Simulation summary

two-atom system of uncharged Sc and Ba in free space, most stable electronic state found, E = 0 for the dissociated atoms by scalar-relativistic ωB97M-V (remark: not checked against measurements) → interaction energy ΔE_int at 0.6 Å 1069.4 eV, interaction energy ΔE_int at 0.7 Å 636.8 eV, interaction energy ΔE_int at 0.8 Å 407.1 eV, interaction energy ΔE_int at 0.9 Å 272.6 eV, interaction energy ΔE_int at 1 Å 184.6 eV, interaction energy ΔE_int at 1.1 Å 123.7 eV
amorphous mixed oxide of indium, gallium and zinc in the atomic proportions 1:3:2, O atom (bonded to 2 Ga and 1 Zn; 3.65 Å from the defect) at interstitial H (charge -1; as H on metal; nearest metals Ga at 1.5 Å, Zn at 2.6 Å, Ga at 3.0 Å, Ga at 3.0 Å and Ga at 3.1 Å) by HSE06 on r²SCAN geometries (remark: such values missed their lab check; a learned potential made the glass; usually not the lowest form at this charge) → oxygen-17 quadrupolar coupling C_Q 4.50 MHz
the reaction CH3CH* → CH3C* + H* on W(110) by rev-vdW-DF2 (remark: this method missed its lab check) → transition-state energy relative to the adsorbed reactant 0.13 eV
the gas-phase dissociative ionization e⁻ + Si(SiMe3)F3 → Si(SiMe3)F2 + F⁺ + 2 e⁻ by B2GP-PLYP-D3(BJ)//ωB97X-D3(BJ) (remark: not checked against measurements) → thermodynamic threshold energy at 0 K 24.16 eV
amorphous HfO2 with 6.7 OH per 100 Å² of surface, H2O adsorbed on a full inhibitor layer of (dimethylamino)trimethylsilane (bound by SiMe3(NMe2) + H* → SiC3H9* + C2H7N; 2.5 per nm²), surface cell area 1.19 nm² by transition-state theory on rev-vdW-DF2//r²SCAN+rVV10 (remark: r2SCAN+rVV10 missed its lab check on layers' densities and losses; one patch of a glass that a learned potential made) → molecular desorption activation energy from the local Arrhenius slope at 250 °C 0.75 eV, log10[k_des,mol (s⁻¹)] at 150 °C 7.6, log10[k_des,mol (s⁻¹)] at 250 °C 9.3, log10[k_des,mol (s⁻¹)] at 350 °C 10.5, log10[k_des,mol (s⁻¹)] at 450 °C 11.3
interstitial hydrogen near the interface between amorphous HfO2 and the underlying amorphous SiO2, z = 4.0 Å into a-SiO2 (z = 0 at interface 2), nearest bonded atoms 1 O at q = +1 and 1 Si at q = -1 by HSE06 (remark: one site in one model; a metastable level; includes a wider rearrangement of the stack; its depth differs with its charge; this method missed its lab check; includes rebonding) → mass-weighted displacement ΔQ between charge states 0 and -1 21.0 amu^½ Å
gas-phase ion-pair formation e⁻ + B(CH2Ph)Cl2 → B(CH2Ph)Cl⁺ (rearranged) + Cl⁻ + e⁻ by ωB97M-V//ωB97X-D3(BJ) (remark: not checked against measurements) → thermodynamic threshold energy at 0 K 7.81 eV
the reaction MoOCl4* → MoOCl3* + Cl* on Mo(321) by RPBE//rev-vdW-DF2 (remark: this method puts whole depositions too far uphill) → reaction energy E_rxn, non-interacting separate adsorbates -1.75 eV